First-principles data

compound	space group	system	functional	electronic DOS in a window of about ±0.2 eV centered on the Fermi energy [states/eV per atom]	mean Fermi speed [10⁵ m/s]	spin polarization near the Fermi level [%]	max. atomic spin moment ms [μB]
CrTaN2	P4/mmm	on the lattice of TiTaN2	LAK	0.405	6.625	18.31	3.049